Relaxed structures from a DFT study of interstitial C near the interface of Al2O3 on 4H-SiC(0001)

They can include metastable forms and reference structures, such as a clean host or a free molecule. Learned potentials proposed many of the starting structures, and made any amorphous part.

A periodic cell (Al50C76H4O81Si75, charge -4), relaxed in r2SCAN:
286
Lattice="11.0974 0 0 -0.4268 11.0892 0 0.2194 0.2714 24.2736" pbc="T T T"
C 4.32 4.485 0.148
C 8.195 0.804 0.152
C 10.364 3.131 0.217
C 7.351 3.76 0.22
C 6.494 6.695 0.161
C 0.443 8.219 0.207
C 5.607 9.664 0.231
C 0.037 0.162 0.294
C 5.208 1.557 0.339
C 2.256 2.395 0.345
C 3.466 7.584 0.338
C 8.685 8.94 0.274
C 2.629 10.555 0.313
C 1.323 5.287 0.366
C 9.477 6.015 0.414
Si 4.766 6.234 0.734
Si 6.507 0.293 0.81
Si 8.646 2.54 0.779
Si 5.638 3.311 0.826
Si 1.719 7.063 0.844
Si 6.901 8.437 0.779
Si 0.884 9.947 0.796
Si 0.493 1.894 0.863
Si 7.746 5.485 0.854
Si 3.938 9.275 0.93
Si 9.013 10.712 0.887
Si 3.518 1.135 0.989
Si 2.673 4.11 0.964
Si 10.733 4.783 1.03
Si 9.932 7.729 0.976
C 6.483 0.344 2.738
C 8.624 2.562 2.72
C 5.621 3.321 2.744
C 4.753 6.275 2.693
C 6.918 8.472 2.713
C 0.921 9.981 2.731
C 3.491 1.124 2.835
C 0.515 1.859 2.769
C 2.639 4.079 2.826
C 7.747 5.517 2.762
C 1.775 7.021 2.764
C 9.896 7.746 2.837
C 3.907 9.271 2.809
C 9.026 10.701 2.777
C 10.739 4.793 2.869
Si 5.195 7.999 3.35
Si 1.771 0.607 3.39
Si 9.889 1.345 3.377
Si 6.91 2.076 3.351
Si 3.928 2.85 3.424
Si 0.932 3.565 3.44
Si 9.016 4.283 3.406
Si 6.035 5.048 3.367
Si 3.065 5.812 3.396
Si 0.083 6.527 3.443
Si 8.174 7.246 3.391
Si 2.198 8.751 3.389
Si 10.317 9.483 3.396
Si 7.322 10.2 3.374
Si 4.358 10.97 3.415
C 1.77 0.602 5.281
C 9.882 1.349 5.276
C 6.894 2.084 5.261
C 3.911 2.838 5.308
C 0.928 3.563 5.319
C 9.024 4.298 5.3
C 6.034 5.051 5.271
C 3.057 5.796 5.295
C 0.075 6.522 5.322
C 8.171 7.257 5.286
C 5.188 7.995 5.263
C 2.195 8.739 5.291
C 10.313 9.483 5.285
C 7.317 10.207 5.271
C 4.338 10.964 5.296
Si 6.471 0.356 5.896
Si 3.477 1.103 5.904
Si 0.492 1.832 5.909
Si 8.593 2.575 5.903
Si 5.622 3.327 5.903
Si 2.631 4.072 5.934
Si 10.739 4.796 5.934
Si 7.742 5.536 5.909
Si 4.762 6.28 5.915
Si 1.778 7.016 5.941
Si 9.88 7.757 5.912
Si 6.889 8.487 5.905
Si 3.909 9.23 5.905
Si 0.918 9.968 5.911
Si 9.025 10.709 5.895
C 6.46 0.353 7.771
C 3.47 1.1 7.775
C 0.489 1.829 7.78
C 8.582 2.575 7.783
C 5.616 3.329 7.783
C 2.622 4.066 7.817
C 10.738 4.795 7.816
C 7.746 5.541 7.787
C 4.756 6.277 7.8
C 1.773 7.008 7.826
C 9.876 7.757 7.785
C 6.883 8.489 7.786
C 3.904 9.23 7.795
C 0.914 9.961 7.784
C 9.019 10.708 7.774
Si 11.159 0.1 8.411
Si 8.157 0.842 8.404
Si 5.183 1.597 8.389
Si 2.194 2.333 8.421
Si 10.297 3.056 8.406
Si 7.315 3.83 8.433
Si 4.331 4.553 8.449
Si 9.452 6.038 8.436
Si 6.464 6.764 8.44
Si 0.483 8.239 8.445
Si 8.589 8.981 8.422
Si 5.611 9.721 8.439
Si 2.613 10.464 8.419
Si 1.346 5.288 8.498
Si 3.48 7.509 8.458
C 5.175 1.601 10.242
C 8.137 0.833 10.282
C 2.19 2.327 10.297
C 10.279 3.035 10.265
C 7.315 3.842 10.335
C 4.326 4.543 10.339
C 9.46 6.048 10.302
C 6.464 6.761 10.308
C 3.478 7.518 10.342
C 0.479 8.237 10.318
C 8.582 8.983 10.291
C 5.609 9.723 10.338
C 2.601 10.47 10.298
C 10.724 11.178 10.284
C 1.343 5.279 10.423
Si 8.565 2.554 10.844
Si 6.425 0.37 10.924
Si 3.475 1.104 10.88
Si 0.477 1.819 10.876
Si 5.609 3.308 10.915
Si 10.689 4.764 10.944
Si 9.87 7.768 10.95
Si 3.894 9.254 10.937
Si 0.899 9.953 10.948
Si 9.006 10.699 10.881
Si 2.627 4.025 11.014
Si 7.771 5.59 10.997
Si 4.764 6.279 10.959
Si 1.769 7.039 11.028
Si 6.886 8.472 10.985
H 0.493 1.783 12.35
H 4.773 6.265 12.438
O 3.613 1.153 12.528
O 8.415 2.471 12.486
O 10.477 4.568 12.495
O 9.063 10.736 12.506
O 6.257 0.507 12.556
O 5.585 3.146 12.57
O 2.778 3.815 12.62
O 7.913 5.732 12.616
O 1.843 7.232 12.62
O 9.757 7.896 12.595
O 6.938 8.329 12.577
O 3.813 9.456 12.554
O 0.866 9.841 12.586
Al 3.965 2.756 13.479
Al 4.278 11 13.508
Al 6.865 2.19 13.629
Al 9.223 3.967 13.584
Al 8.065 7.381 13.578
Al 2.145 8.673 13.65
Al 10.203 9.338 13.744
Al 9.546 0.922 13.781
O 10.19 2.517 14.172
O 7.944 0.924 14.538
O 5.036 1.624 14.526
O 7.59 3.651 14.498
O 2.732 10.359 14.546
O 10.417 11.031 14.479
O 8.719 8.786 14.638
O 4.026 3.945 14.827
O 9.525 5.2 14.83
O 3.332 7.931 14.775
O 0.565 8.796 14.772
O 1.913 1.63 14.859
Al 1.067 10.987 14.883
O 5.256 10.353 14.999
Al 0.527 2.61 15.136
O 0.912 4.34 15.142
Al 2.56 4.842 15.156
O 7.483 6.763 15.219
Al 7.819 5.045 15.648
Al 6.728 11.04 15.723
Al 3.903 9.448 15.797
Al 10.707 5.356 16.106
Al 4.794 1.185 16.247
Al 8.108 8.291 16.28
Al 3.401 7.232 16.393
Al 4.61 4.201 16.553
O 0.597 6.707 16.65
Al 0.404 8.501 16.627
O 0.677 10.54 16.623
O 10.922 2.144 16.721
O 4.879 8.151 16.733
O 6.487 1.255 16.826
O 6.411 4.211 16.784
C 3.189 5.448 16.863
O 7.432 9.958 16.88
O 2.357 8.65 16.968
O 3.601 10.878 16.989
O 9.017 5.135 17.139
O 4.227 2.555 17.218
O 9.699 8.452 17.151
Al 0.36 0.744 17.637
Al 6.94 2.75 17.73
O 0.251 4.521 17.695
O 7.286 7.379 17.759
Al 2.057 10.286 17.833
Al 10.163 3.309 17.906
Al 1.579 5.63 17.902
O 8.62 2.532 18.162
O 1.991 0.924 18.345
Al 5.532 7.721 18.333
Al 8.626 6.389 18.352
O 0.632 8.931 18.615
O 9.748 11.075 18.575
Al 3.374 1.986 18.676
Al 7.174 10.254 18.654
O 5.645 9.484 18.945
Al 9.953 8.973 19.006
O 3.849 7.663 19.148
O 10.75 2.445 19.37
O 6.267 3.293 19.363
O 9.801 7.155 19.397
Al 2.122 8.131 19.417
O 7.453 0.754 19.542
Al 9.269 1.282 19.484
O 2.621 3.295 19.463
O 1.561 6.369 19.484
O 2.692 9.894 19.454
O 4.702 1.046 19.566
O 5.641 6.247 19.559
O 8.214 9.252 19.598
O 8.291 5.279 19.725
Al 4.334 10.345 19.672
Al 6.621 4.92 19.98
Al 1.145 2.856 20.214
Al 6.051 1.918 20.479
Al 4.275 6.88 20.683
Al 9.458 6.234 20.906
O 10.198 9.462 20.954
O 9.683 0.852 21.19
O 1.589 1.345 21.155
O 0.738 4.274 21.173
O 2.513 7.792 21.242
Al 1.59 6.018 21.307
Al 8.453 9.118 21.376
O 4.365 10.084 21.41
O 3.485 5.441 21.48
Al -0.136 11.125 21.59
O 4.595 2.541 21.656
O 11.007 6.875 21.726
O 8.211 7.314 21.66
O 7.354 2.232 21.815
O 6.54 4.979 21.811
O 5.534 7.723 21.771
O 7.153 10.223 22.011
Al 3.109 1.519 22.105
O 9.32 4.672 22.055
Al 2.793 9.408 22.097
O 1.115 9.85 22.07
Al 8.362 0.774 22.403
Al 7.77 3.866 22.536
Al 4.042 4.12 22.524
Al 6.771 6.7 22.456
Al -0.065 8.539 22.475
Al 5.55 9.418 22.555
Al 10.957 4.274 22.708
O 9.328 9.127 23.131
O 2.97 11.158 23.123
O 11.047 0.63 23.196
O 2.682 2.903 23.151
O 1.289 5.353 23.213
O 3.767 8.549 23.316
H 5.393 1.817 23.52
H 9.755 6.336 23.6

A periodic cell (Al50C76H4O81Si75, charge +2), relaxed in HSE06:
286
Lattice="11.0974 0 0 -0.4268 11.0892 0 0.2194 0.2714 24.2736" pbc="T T T"
C 8.157 0.795 0.141
C 10.301 3.076 0.24
C 7.29 3.743 0.238
C 4.258 4.435 0.199
C 6.463 6.653 0.248
C 0.419 8.206 0.224
C 5.567 9.625 0.2
C 0.037 0.087 0.307
C 5.15 1.513 0.334
C 3.407 7.506 0.28
C 8.662 8.911 0.263
C 2.567 10.472 0.296
C 2.193 2.332 0.388
C 1.266 5.227 0.382
C 9.436 5.974 0.445
Si 6.462 0.263 0.822
Si 8.582 2.516 0.814
Si 4.716 6.186 0.783
Si 6.874 8.398 0.808
Si 0.436 1.836 0.9
Si 5.582 3.265 0.863
Si 7.708 5.445 0.925
Si 1.681 7.007 0.879
Si 3.899 9.201 0.914
Si 0.851 9.895 0.905
Si 8.979 10.678 0.873
Si 3.467 1.067 1.004
Si 2.611 4.05 1.021
Si 9.891 7.696 1.001
Si 10.681 4.735 1.07
C 6.441 0.291 2.741
C 8.572 2.515 2.744
C 4.708 6.219 2.72
C 6.881 8.434 2.728
C 3.444 1.053 2.847
C 0.463 1.798 2.795
C 5.574 3.263 2.768
C 7.705 5.465 2.808
C 1.722 6.961 2.785
C 3.862 9.197 2.789
C 0.885 9.92 2.795
C 8.995 10.662 2.771
C 2.59 4.019 2.866
C 10.69 4.735 2.9
C 9.854 7.702 2.856
Si 1.726 0.553 3.431
Si 9.841 1.296 3.406
Si 6.864 2.022 3.377
Si 3.885 2.783 3.448
Si 8.968 4.227 3.444
Si 5.989 4.989 3.398
Si 3.018 5.755 3.424
Si 8.133 7.198 3.417
Si 5.159 7.942 3.364
Si 2.157 8.684 3.418
Si 10.269 9.436 3.429
Si 7.288 10.158 3.389
Si 4.315 10.904 3.423
Si 0.881 3.505 3.473
Si 0.031 6.473 3.468
C 1.726 0.55 5.324
C 9.838 1.294 5.31
C 6.85 2.021 5.288
C 3.87 2.771 5.334
C 8.975 4.236 5.332
C 5.99 4.987 5.299
C 3.013 5.739 5.319
C 0.023 6.466 5.345
C 8.128 7.204 5.31
C 5.147 7.942 5.276
C 2.155 8.681 5.313
C 10.264 9.433 5.32
C 7.277 10.158 5.295
C 4.293 10.901 5.314
C 0.88 3.503 5.35
Si 6.425 0.299 5.92
Si 3.435 1.043 5.933
Si 0.447 1.778 5.945
Si 8.547 2.513 5.933
Si 5.583 3.26 5.924
Si 2.589 4.009 5.938
Si 10.686 4.736 5.948
Si 7.698 5.479 5.926
Si 4.723 6.224 5.92
Si 1.728 6.959 5.943
Si 9.834 7.704 5.933
Si 6.848 8.434 5.917
Si 3.866 9.169 5.917
Si 0.874 9.911 5.934
Si 8.978 10.659 5.928
C 6.404 0.293 7.82
C 3.424 1.042 7.835
C 0.445 1.776 7.838
C 8.536 2.51 7.828
C 5.582 3.26 7.822
C 2.587 4.007 7.829
C 10.684 4.733 7.836
C 7.706 5.483 7.813
C 4.723 6.22 7.812
C 1.719 6.949 7.83
C 9.832 7.705 7.818
C 6.841 8.432 7.809
C 3.855 9.165 7.817
C 0.871 9.901 7.826
C 8.97 10.658 7.824
Si 8.098 0.785 8.45
Si 5.136 1.538 8.433
Si 2.15 2.293 8.444
Si 10.242 3.003 8.439
Si 4.303 4.496 8.429
Si 9.408 5.985 8.447
Si 6.433 6.706 8.45
Si 3.428 7.432 8.432
Si 8.542 8.927 8.441
Si 5.562 9.649 8.445
Si 2.572 10.395 8.435
Si 10.688 11.13 8.441
Si 7.286 3.775 8.453
Si 1.295 5.226 8.454
Si 0.438 8.177 8.458
C 10.218 2.989 10.325
C 4.315 4.491 10.322
C 9.427 6.002 10.326
C 6.443 6.699 10.343
C 3.41 7.411 10.323
C 8.532 8.932 10.327
C 10.689 11.117 10.337
C 8.05 0.772 10.362
C 5.112 1.549 10.353
C 2.148 2.314 10.381
C 7.293 3.795 10.372
C 1.293 5.209 10.361
C 0.443 8.168 10.37
C 5.539 9.628 10.354
C 2.569 10.396 10.358
Si 3.396 1.045 10.847
Si 0.414 1.773 10.891
Si 8.505 2.496 10.906
Si 5.6 3.281 10.911
Si 10.66 4.728 10.936
Si 4.741 6.22 10.926
Si 3.838 9.111 10.901
Si 8.947 10.651 10.899
Si 6.323 0.256 10.98
Si 2.621 4.062 10.954
Si 7.761 5.538 11.033
Si 1.71 6.917 10.961
Si 9.815 7.723 10.97
Si 6.838 8.41 10.995
Si 0.863 9.88 10.976
H 0.417 1.729 12.366
H 4.724 6.216 12.417
O 10.592 4.684 12.525
O 9.014 10.726 12.541
O 5.963 0.225 12.602
O 8.389 2.426 12.573
O 5.653 3.242 12.595
O 2.876 4.263 12.622
O 1.792 6.888 12.64
O 9.691 7.917 12.635
O 6.843 8.294 12.609
O 3.735 9.036 12.572
O 0.892 9.7 12.642
O 3.06 0.929 12.652
O 7.994 5.701 12.674
C 2.903 1.811 13.562
Al 8.053 7.427 13.572
Al 2.05 8.457 13.644
Al 4.498 10.292 13.566
Al 9.516 1.071 13.711
Al 4.23 3.335 13.68
Al 9.351 4.195 13.654
Al 10.017 9.459 13.672
Al 6.948 2.452 13.843
Al 2.529 5.545 13.916
O 10.289 2.643 14.099
O 10.401 11.125 14.406
O 1.969 1.529 14.455
O 7.934 1.041 14.597
O 7.786 3.834 14.622
O 8.613 8.929 14.634
O 2.836 10.044 14.577
O 5.268 2.174 14.728
O 2.854 7.146 14.743
O 4.008 4.656 14.829
O 0.479 8.879 14.823
Al 0.969 10.689 14.797
Al 0.625 2.864 15.007
O 1.311 4.533 14.956
O 9.828 5.233 15.076
O 5.288 10.314 15.178
O 7.647 6.815 15.26
Al 8.004 5.164 15.791
Al 6.755 11.181 15.828
Al 0.184 5.496 16.02
Al 3.877 9.617 16.14
Al 4.844 1.499 16.297
Al 8.146 8.388 16.263
Al 4.51 4.499 16.521
Al 2.855 7.2 16.514
O 11.064 2.417 16.594
O 0.998 6.92 16.611
O 0.645 10.786 16.594
Al 0.38 8.62 16.701
O 6.3 4.403 16.826
O 6.479 1.401 16.93
O 4.54 8.011 16.867
O 2.33 8.932 16.863
O 7.42 10.031 16.948
O 3.526 11.198 16.932
O 4.065 2.849 17.158
O 9.711 8.451 17.168
O 8.975 5.111 17.349
O 3.278 5.594 17.332
Al 0.287 1.018 17.636
O 0.423 4.718 17.66
O 7.294 7.454 17.73
Al 6.922 2.966 17.774
Al 10.109 3.603 17.773
Al 1.979 10.524 17.819
O 8.614 2.662 18.112
Al 5.64 7.795 18.263
O 1.931 1.148 18.37
Al 8.671 6.522 18.396
Al 1.928 5.196 18.49
Al 3.337 2.17 18.636
O 0.588 9.085 18.604
O 9.713 11.215 18.552
Al 7.138 10.329 18.721
O 5.552 9.512 18.9
Al 9.911 9.12 19.027
O 10.755 2.546 19.16
O 2.425 3.59 19.266
O 2.717 10.035 19.312
Al 9.193 1.447 19.412
O 6.188 3.484 19.396
O 7.427 0.839 19.537
O 4.65 1.205 19.483
O 9.839 7.276 19.46
O 5.361 6.484 19.555
O 8.194 9.312 19.638
O 1.704 6.475 19.718
Al 4.319 10.474 19.72
O 8.144 5.54 19.776
Al 1.799 8.464 19.842
Al 6.488 5.153 19.987
Al 1.051 2.853 20.159
Al 5.912 2.091 20.511
O 3.407 8.188 20.603
Al 9.432 6.314 20.959
O 10.209 9.728 20.961
O 1.537 1.373 21.064
Al 4.411 6.928 21.114
O 9.64 1.202 21.208
O 0.65 4.2 21.193
Al 8.52 9.202 21.44
Al 11.163 0.28 21.518
Al 1.49 5.836 21.465
O 1.372 9.11 21.522
O 4.509 10.362 21.475
O 4.409 2.572 21.62
O 3.408 5.495 21.627
O 8.274 7.417 21.734
O 7.206 2.355 21.812
O 6.45 5.168 21.808
O 11.022 6.863 21.766
O 5.73 7.907 21.883
O 9.24 4.711 22.033
O 7.272 10.389 21.974
Al 3.024 9.346 22.077
Al 2.989 1.446 22.171
Al 8.271 0.966 22.4
Al 5.762 9.625 22.515
Al 7.654 3.976 22.553
Al 3.92 4.085 22.647
Al 6.881 6.807 22.6
Al -0.001 8.542 22.555
Al 10.825 4.219 22.759
O 3.505 8.031 23.133
O 9.359 9.161 23.138
O 2.744 10.963 23.07
O 0.374 0.352 23.168
O 2.599 2.823 23.206
O 1.217 5.254 23.241
H 5.346 1.78 23.515
H 9.705 6.292 23.631

A periodic cell (Al50C76H4O81Si75, charge +2), relaxed in HSE06:
286
Lattice="11.0974 0 0 -0.4268 11.0892 0 0.2194 0.2714 24.2736" pbc="T T T"
C 8.156 0.796 0.136
C 10.3 3.08 0.243
C 7.289 3.743 0.24
C 4.255 4.435 0.199
C 6.462 6.653 0.247
C 0.417 8.209 0.22
C 5.565 9.626 0.198
C 0.036 0.09 0.3
C 5.148 1.514 0.334
C 3.405 7.508 0.277
C 8.659 8.913 0.262
C 2.565 10.475 0.292
C 2.19 2.335 0.388
C 1.265 5.233 0.391
C 9.435 5.975 0.448
Si 6.462 0.264 0.818
Si 8.581 2.517 0.813
Si 4.714 6.186 0.781
Si 6.873 8.398 0.807
Si 0.434 1.838 0.899
Si 5.58 3.265 0.862
Si 7.706 5.445 0.925
Si 1.679 7.012 0.881
Si 3.897 9.203 0.911
Si 0.849 9.898 0.902
Si 8.978 10.68 0.868
Si 3.464 1.069 1.002
Si 2.609 4.051 1.022
Si 9.891 7.698 0.999
Si 10.68 4.737 1.076
C 6.44 0.29 2.74
C 8.57 2.513 2.745
C 4.705 6.218 2.72
C 6.879 8.433 2.729
C 3.441 1.051 2.847
C 0.461 1.796 2.797
C 5.572 3.261 2.769
C 7.703 5.463 2.809
C 1.72 6.961 2.789
C 3.86 9.196 2.788
C 0.883 9.919 2.794
C 8.994 10.661 2.771
C 2.587 4.017 2.869
C 10.687 4.733 2.906
C 9.852 7.701 2.857
Si 1.724 0.55 3.432
Si 9.838 1.294 3.407
Si 6.862 2.02 3.377
Si 3.883 2.781 3.448
Si 8.965 4.225 3.447
Si 5.987 4.987 3.398
Si 3.015 5.753 3.425
Si 8.132 7.196 3.417
Si 5.156 7.94 3.363
Si 2.155 8.684 3.419
Si 10.268 9.434 3.43
Si 7.287 10.156 3.388
Si 4.314 10.902 3.421
Si 0.879 3.502 3.475
Si 0.028 6.471 3.471
C 1.724 0.545 5.328
C 9.835 1.289 5.314
C 6.848 2.018 5.29
C 3.868 2.767 5.336
C 8.972 4.231 5.336
C 5.988 4.982 5.301
C 3.009 5.734 5.322
C 0.02 6.46 5.349
C 8.127 7.199 5.312
C 5.144 7.938 5.277
C 2.151 8.677 5.316
C 10.263 9.429 5.325
C 7.276 10.153 5.296
C 4.291 10.896 5.314
C 0.877 3.497 5.355
Si 6.423 0.296 5.92
Si 3.435 1.037 5.932
Si 0.443 1.771 5.948
Si 8.545 2.509 5.936
Si 5.581 3.256 5.927
Si 2.586 4.003 5.941
Si 7.695 5.474 5.929
Si 4.72 6.217 5.92
Si 1.723 6.954 5.947
Si 9.832 7.699 5.938
Si 6.846 8.429 5.916
Si 3.863 9.166 5.917
Si 0.874 9.905 5.94
Si 8.977 10.654 5.931
Si 10.683 4.73 5.953
C 6.402 0.288 7.82
C 3.424 1.036 7.835
C 0.44 1.765 7.844
C 8.534 2.505 7.835
C 5.578 3.252 7.829
C 2.582 3.996 7.834
C 10.679 4.724 7.845
C 7.702 5.476 7.818
C 4.719 6.209 7.812
C 1.713 6.939 7.835
C 9.83 7.698 7.826
C 6.839 8.423 7.808
C 3.851 9.159 7.82
C 0.872 9.893 7.839
C 8.968 10.65 7.83
Si 5.134 1.53 8.439
Si 2.147 2.278 8.443
Si 10.241 2.993 8.447
Si 4.297 4.486 8.435
Si 3.424 7.422 8.426
Si 8.538 8.918 8.445
Si 5.563 9.642 8.438
Si 2.575 10.395 8.443
Si 8.096 0.778 8.452
Si 7.281 3.768 8.461
Si 1.292 5.213 8.461
Si 9.404 5.979 8.454
Si 6.427 6.698 8.45
Si 0.435 8.168 8.469
Si 10.686 11.119 8.451
C 10.219 2.975 10.34
C 4.303 4.475 10.331
C 9.419 5.995 10.335
C 6.432 6.69 10.344
C 3.406 7.397 10.308
C 8.525 8.922 10.332
C 5.542 9.619 10.336
C 8.049 0.765 10.362
C 5.111 1.539 10.364
C 2.143 2.291 10.378
C 7.286 3.787 10.383
C 1.289 5.19 10.373
C 0.443 8.157 10.392
C 2.579 10.395 10.383
C 10.689 11.1 10.353
Si 3.398 1.047 10.872
Si 0.417 1.756 10.896
Si 8.501 2.488 10.914
Si 5.592 3.271 10.928
Si 10.65 4.72 10.948
Si 4.729 6.206 10.927
Si 3.85 9.091 10.884
Si 8.939 10.641 10.905
Si 6.326 0.241 10.978
Si 2.61 4.028 10.961
Si 7.749 5.533 11.038
Si 1.715 6.898 10.96
Si 9.807 7.716 10.985
Si 6.828 8.402 10.992
Si 0.878 9.869 10.988
H 0.475 1.693 12.382
H 4.697 6.197 12.417
O 10.557 4.683 12.536
O 3.797 8.964 12.542
O 8.984 10.719 12.546
O 5.987 0.183 12.599
O 8.386 2.426 12.583
O 5.615 3.218 12.609
O 2.842 4.147 12.642
O 1.83 6.846 12.634
O 9.66 7.921 12.649
O 6.806 8.301 12.611
O 0.996 9.715 12.649
O 7.959 5.708 12.678
O 3.252 1.322 12.779
Al 8 7.41 13.583
Al 2.133 8.391 13.636
Al 4.606 10.17 13.565
Al 9.508 1.078 13.72
C 2.348 1.175 13.717
Al 4.127 3.212 13.663
Al 9.323 4.173 13.664
Al 9.932 9.442 13.706
Al 6.903 2.437 13.837
Al 2.541 5.505 13.931
O 10.308 2.641 14.105
O 10.382 11.104 14.393
O 2.276 2.24 14.453
O 2.943 9.906 14.549
O 7.918 1.044 14.597
O 7.749 3.816 14.618
O 8.539 8.927 14.646
Al 0.993 10.609 14.575
O 5.164 2.096 14.684
O 2.885 7.099 14.75
O 3.989 4.586 14.803
O 0.466 8.832 14.768
Al 0.625 2.99 15.023
O 1.259 4.659 14.962
O 9.781 5.221 15.084
O 5.354 10.24 15.184
O 7.61 6.805 15.272
Al 7.955 5.147 15.798
Al 6.759 11.177 15.836
Al 0.125 5.566 16.03
Al 3.911 9.575 16.128
Al 4.809 1.489 16.289
Al 8.121 8.387 16.285
Al 4.484 4.481 16.5
Al 2.843 7.186 16.519
O 0.693 10.754 16.479
O 11.08 2.441 16.594
O 0.98 6.956 16.621
Al 0.387 8.664 16.656
O 6.278 4.395 16.805
O 6.452 1.407 16.898
O 4.547 7.979 16.879
O 2.348 8.916 16.853
O 3.541 11.165 16.9
O 7.429 10.045 16.969
O 9.712 8.478 17.143
O 4.054 2.839 17.163
O 3.256 5.575 17.32
O 8.942 5.113 17.352
Al 0.303 0.955 17.498
O 0.389 4.75 17.648
O 7.293 7.461 17.748
Al 6.905 2.958 17.756
Al 10.094 3.61 17.775
Al 1.995 10.514 17.768
O 8.599 2.645 18.047
O 1.911 1.13 18.306
Al 5.635 7.791 18.279
Al 8.653 6.508 18.407
Al 1.901 5.198 18.479
O 9.737 11.258 18.505
Al 3.301 2.163 18.63
O 0.586 9.109 18.579
Al 7.133 10.341 18.73
O 5.554 9.512 18.909
Al 9.915 9.109 19
O 10.677 2.647 19.222
O 2.386 3.583 19.25
O 2.714 10.04 19.285
Al 9.206 1.471 19.382
O 6.188 3.485 19.386
O 9.832 7.276 19.447
O 7.422 0.86 19.525
O 4.632 1.207 19.476
O 5.359 6.48 19.564
O 8.213 9.338 19.631
O 1.701 6.482 19.712
Al 4.309 10.475 19.715
O 8.138 5.536 19.791
Al 1.8 8.48 19.822
Al 6.481 5.146 19.994
Al 1.014 2.874 20.165
Al 5.908 2.09 20.498
O 3.41 8.198 20.591
O 1.529 1.383 21.045
Al 9.431 6.319 20.96
O 10.218 9.722 20.964
Al 4.404 6.934 21.115
O 9.633 1.183 21.193
O 0.66 4.219 21.213
Al 8.524 9.212 21.434
Al 11.162 0.282 21.508
Al 1.49 5.85 21.466
O 1.376 9.114 21.511
O 4.504 10.367 21.471
O 4.403 2.577 21.615
O 3.404 5.502 21.629
O 8.27 7.426 21.726
O 7.202 2.359 21.808
O 6.446 5.168 21.814
O 11.018 6.872 21.762
O 5.725 7.91 21.884
O 9.238 4.721 22.041
O 7.267 10.391 21.965
Al 3.023 9.35 22.072
Al 2.979 1.453 22.161
Al 8.269 0.968 22.387
Al -0.003 8.555 22.543
Al 5.759 9.629 22.51
Al 7.652 3.977 22.553
Al 3.917 4.087 22.644
Al 6.88 6.81 22.596
Al 10.825 4.236 22.768
O 3.498 8.033 23.13
O 9.355 9.168 23.138
O 2.74 10.968 23.066
O 0.379 0.36 23.16
O 2.594 2.825 23.205
O 1.214 5.272 23.251
H 5.342 1.781 23.514
H 9.705 6.293 23.634
